Computed values

Nb3Ni4 (I4/mmm), on the lattice of Nb3Pt4 by DFT (r2SCAN) => avg. NN distance r_NN 2.700 Å, average Ni-site bond length (first coordination sphere) 2.889 Å
orthorhombic TiNiSi, uniaxial strain ∥ [100]: +2%, transverse dimensions constant by DFT (r2SCAN) => avg. NN distance r_NN 2.395 Å, shortest Si nearest-neighbour distance 2.296 Å, longest Si–neighbour distance in the first coordination sphere 2.642 Å
AlGaS₃ (#25), keeping the AlGaSe₃ lattice by hybrid DFT (HSE06) => avg. NN distance r_NN 2.259 Å, average S-site bond length (first coordination sphere) 2.315 Å
BaSrAg₂O₈ (#1), keeping the BaSrCu₂O₈ lattice by DFT (r2SCAN) => avg. NN distance r_NN 1.823 Å, average nearest-neighbor distance at the 4-coordinate Ag site 1.993 Å
In₂Ga₂ZnCuO₈ (#6), uniaxial strain ∥ [010]: +2%, transverse dimensions constant by DFT (r2SCAN) => avg. NN distance r_NN 1.983 Å, shortest O nearest-neighbour distance 1.929 Å, longest O–neighbour distance in the first coordination sphere 2.234 Å
SrV2MoO8 (C2/m), -2.25% biaxial strain in the (010) plane, other dimensions held by DFT (r2SCAN) => avg. NN distance r_NN 1.795 Å, shortest Mo nearest-neighbour distance 1.949 Å, longest Mo–neighbour distance in the first coordination sphere 1.961 Å
Co₂Al₃ (#164), under biaxial strain of +2% in the (112̄0) plane, other dimensions fixed by DFT (r2SCAN) => avg. NN distance r_NN 2.428 Å, shortest Co nearest-neighbour distance 2.419 Å, longest Co–neighbour distance in the first coordination sphere 2.739 Å
Ag₃HfF₇ (#8), uniaxial strain ∥ [100]: +2.4%, transverse dimensions constant by DFT (r2SCAN) => avg. NN distance r_NN 2.135 Å, shortest Ag nearest-neighbour distance 2.310 Å, longest Ag–neighbour distance in the first coordination sphere 3.034 Å
Pb₄Ge₇C₅ (#6), keeping the Sn₄Ge₇C₅ lattice by DFT (r2SCAN) => avg. NN distance r_NN 2.067 Å, average Pb-site bond length (first coordination sphere) 2.981 Å
CoNi₃Al₂ (#47), up-up-down magnetic order by DFT (PBEsol) => avg. NN distance r_NN 2.463 Å
Ba2SrSn3O9 (C2/m), on the lattice of Ba2SrTi3O9 by DFT (PBEsol) => avg. NN distance r_NN 2.137 Å, average nearest-neighbor distance at the 6-coordinate Sn site 1.979 Å
NbMoCr₂N₂ (#99), under biaxial strain of -1.5% in the (001) plane, other dimensions fixed by DFT (r2SCAN) => avg. NN distance r_NN 2.053 Å, shortest N nearest-neighbour distance 1.984 Å, longest N–neighbour distance in the first coordination sphere 2.311 Å
C6H2Ga2Cl2O4 (P-1), +1.6% uniaxial strain along [100], other dimensions held by HSE06+D3 => avg. NN distance r_NN 1.438 Å, shortest Cl nearest-neighbour distance 2.123 Å, longest Cl–neighbour distance in the first coordination sphere 2.123 Å
ScWRu (#74), keeping the ScWFe lattice by DFT (PBEsol) => avg. NN distance r_NN 2.641 Å, average nearest-neighbor distance at the 12-coordinate Ru site 2.766 Å
15R-SiC (#160), shear strain of +1.5% between the [112̄0] and [11̄00] directions by DFT (r2SCAN) => avg. NN distance r_NN 1.879 Å, shortest Si nearest-neighbour distance 1.878 Å, longest Si–neighbour distance in the first coordination sphere 1.894 Å
In₃GaAsSb₃ (#160), under biaxial strain of +1.6% in the (101̄0) plane, other dimensions fixed by DFT (PBEsol) => avg. NN distance r_NN 2.716 Å, shortest As nearest-neighbour distance 2.666 Å, longest As–neighbour distance in the first coordination sphere 2.730 Å